zinc-blende tantalum(IV) carbide(1 1 0) surface, 11.9 Å film by DFT-PBEsol → average nearest-neighbor distance ⟨d_NN⟩ 2.045 angstrom, slab thickness between the outermost nuclei 10.29 angstrom, shortest interatomic distance 2.008 angstrom
PdAu, (11-20) film, about 8 Å thick ({110} on the underlying cubic axes), with Ag for the outermost Pd by DFT-PBEsol → average nearest-neighbor distance ⟨d_NN⟩ 2.778 angstrom, thickness t measured between outermost atomic centres 7.105 angstrom, nearest-neighbour distance from a substitution site to the rest of the slab 2.776 angstrom
CuO in P42/mmc, (101) surface, 10.2 Å film by DFT-PBE → average nearest-neighbor distance ⟨d_NN⟩ 1.901 angstrom, slab thickness between the outermost nuclei 8.743 angstrom, shortest interatomic distance 1.845 angstrom
orthorhombic Al2 Ba3 Si2(1 0 0) surface in Immm, orthorhombic, 8.5 Å film by DFT-PBEsol → average nearest-neighbor distance ⟨d_NN⟩ 2.861 angstrom, slab thickness between the outermost nuclei 7.234 angstrom, shortest interatomic distance 2.418 angstrom
quartz (silicon(IV) oxide) in P3221, trigonal, (0001) surface, 5.5 Å film by DFT-PBEsol → average nearest-neighbor distance ⟨d_NN⟩ 1.578 angstrom, slab thickness between the outermost nuclei 4.478 angstrom, shortest interatomic distance 1.525 angstrom
orthorhombic ordered Zr0.5Ti0.5Si(1 0 0) surface in Pmn21, orthorhombic, 7.5 Å film by DFT-PBE → average nearest-neighbor distance ⟨d_NN⟩ 2.505 angstrom, slab thickness between the outermost nuclei 5.751 angstrom, shortest interatomic distance 2.385 angstrom
trigonal In1 Ni1 Sb1 Zn1(11-20) surface in P3m1, trigonal, 4.2 Å film by DFT-PBE → average nearest-neighbor distance ⟨d_NN⟩ 2.522 angstrom, slab thickness between the outermost nuclei 3.253 angstrom, shortest interatomic distance 2.487 angstrom
trigonal ordered Ta0.5Nb0.5N(10-10) surface in P-3m1, trigonal, 5.0 Å film by DFT-PBEsol → average nearest-neighbor distance ⟨d_NN⟩ 2.103 angstrom, slab thickness between the outermost nuclei 3.780 angstrom, shortest interatomic distance 2.065 angstrom
Al1 Ga2 In3 Se6, sheet by DFT-PBE → average nearest-neighbor distance ⟨d_NN⟩ 2.520 angstrom, thickness t measured between outermost atomic centres 5.129 angstrom, unit-cell edge length a 6.809 angstrom, mean Ga–neighbor distance (4 nearest neighbors) 2.536 angstrom, mean In–neighbor distance (4 nearest neighbors) 2.681 angstrom
trigonal Se1 Te1 V1 in P-3m1, trigonal, sheet, 2 layers by PBE+D3(BJ) → average nearest-neighbor distance ⟨d_NN⟩ 2.550 angstrom, thickness t measured between outermost atomic centres 9.649 angstrom, avg. interlayer spacing 6.191 angstrom
baddeleyite-type TaNO(0 0 1) surface, 7.7 Å film by DFT-PBE → average nearest-neighbor distance ⟨d_NN⟩ 1.953 angstrom, slab thickness between the outermost nuclei 7.342 angstrom, shortest interatomic distance 1.913 angstrom
WTiC2 in R-3m, (10-10) surface, 5.2 Å film by DFT (LDA) → average nearest-neighbor distance ⟨d_NN⟩ 1.968 angstrom, slab thickness between the outermost nuclei 4.286 angstrom, shortest interatomic distance 1.910 angstrom